At the binary-encounter-Bethe (BEB) theory on G0W0 levels//ωB97X-D3(BJ) level, gaseous Fe(chd)(CO)3 (name: tricarbonyl(1,3-cyclohexadiene)iron) (remark: not checked against measurements) shows an electron-impact ionization rate constant (Maxwellian EEDF, T_e = 2 eV) of 8.4e-16 m³/s, an electron-impact ionization rate constant (Maxwellian EEDF, T_e = 3 eV) of 5.7e-15 m³/s, an electron-impact ionization rate constant (Maxwellian EEDF, T_e = 5 eV) of 3.5e-14 m³/s and an electron-impact ionization rate constant (Maxwellian EEDF, T_e = 10 eV) of 1.8e-13 m³/s. At the PBEsol on r²SCAN+rVV10 geometries level, Al in place of Hf at the 180° domain wall on (010) in polar orthorhombic (Pca21) HfO2 (with the tetragonal pattern kept and the polar layers in register, at -2% biaxial strain across the polar axis, charge -1, defect at (0, 0, 0) of the non-polar parent's cell, one defect per 52 Å² of wall, wall moving with oxygen staying in its cation tetrahedron) (remark: not checked against measurements; the wall slides freely from some places; a well on the path isn't counted; uncorrected for its images' field, which can attract the wall) shows a maximum cumulative energy rise as the domain wall passes the defect, easier direction of 0.369 eV and an overall activation energy for the domain wall to cross the defect, harder direction of 0.370 eV. At the r²SCAN+rVV10 level, a shorted capacitor of tetragonal (P4mm) KNbO3 (001) between Ir(001) electrodes (16 cation planes thick, ending in NbO2 below and KO above, fcc Ir strained to fit the film, abrupt single-domain model, polarized toward the top interface, reached by spontaneous reversal from the opposite polarity) (remark: not checked against measurements; sensitive to the k-mesh; a band edge is near the Fermi level in r2SCAN+rVV10, so carriers may spill into the film) shows a D at the film center of 34.7 μC/cm2. At the harmonic transition-state theory on optB88-vdW//rev-vdW-DF2 level, the reaction Al(iPr-amd)Cl2* → AlCl2* + iPr-amd* on Al/Cu-terminated η2-CuAl(001) (axes b < c < a) (iPr-amd: N,N'-diisopropylacetamidinate) (remark: the same calculation in rev-vdW-DF2 missed its lab check on barriers) shows a base-10 logarithm of the forward reaction rate constant in s⁻¹ at 200 °C of 10.5, a base-10 logarithm of the forward reaction rate constant in s⁻¹ at 300 °C of 10.8, a base-10 logarithm of the forward reaction rate constant in s⁻¹ at 400 °C of 11.1, a common logarithm of the rate constant of the back reaction in s⁻¹ per site, at 300 °C and unit coverages of 9.7 and a reactive sticking coefficient at 300 °C (log10) of 0.0.